Simulation summary

## Pb(AsF₆)F₃ (C2/c)
DFT (r2SCAN) results
magnetic moment per atom: 0.00 μB per atom

## Ba2HfSnO6 (P4/mmm)
G₀W₀@r2SCAN, before the exciton results
calculated G₀W₀ quasiparticle gap (excitonic effects neglected): 5.62 eV

## CrMo₂O₆ (P4₂/mnm)
DFT (PBE) results
rigidity modulus: 120 GPa
Young's modulus (Y): 310 GPa

## orthorhombic GdVO₃
r2SCAN+U results
E_form: -3.23 eV/atom

## K₃LiCr₂O₈ (P3̄m1)
DFT (r2SCAN) results
E_form: -2.14 eV/atom

## Ba₃FeN₃ (P6₃/m)
DFT (r2SCAN) results
density: 5.38 g/cm^3

## MnB₂O₄ (C222₁)
r2SCAN+U results
average volume per atom: 8.5 A^3/atom

## Rh3Sb (Pm-3m)
DFT (r2SCAN) results
E_form: -0.27 eV/atom

## CsBaCl₃ (Imma)
DFT (PBE) results
magnetic moment per atom: 0.00 μB per atom

## beta-P₄S₅
r2SCAN+D4 results
crystal lattice energy: 118.8 kJ/mol

## CaPd2Ge2 (I4/mmm)
DFT (r2SCAN) results
bulk modulus B: 97 GPa

## Na₂RuVO₆ (Fm3̄m)
DFT (r2SCAN) results
density: 4.58 g/cm^3
E_coh: 4.88 eV/atom
electronic DOS g(E_F): 0.092 per eV per atom